Calculated properties

According to linear response in r2SCAN, tetragonal TiAl2Si (I4/mmm) has an electron-phonon mass enhancement parameter λ at the r2SCAN level of 0.50. According to r2SCAN meta-GGA, tetragonal PdPtS2 (P4_2/m) has a ΔH_f of -0.5 eV atom⁻¹. At the DD-RSH-CAM with spin-orbit coupling level, fresnoite (Ba2TiSi2O8) shows a theoretical band-gap energy of 8.4 eV. According to optB86b-vdW, AgMgInBr6 (R3) has a net magnetization of 0.0 μ_B/atom.